First-principles data

[PET-MAD-S 1.6 (machine-learned potential)] Rb₂Al₂SeS₃ [Pm]: mixing energy relative to RbAlS₂ and RbAlSe₂ in the Ama2 structure = -2.367 meV per atom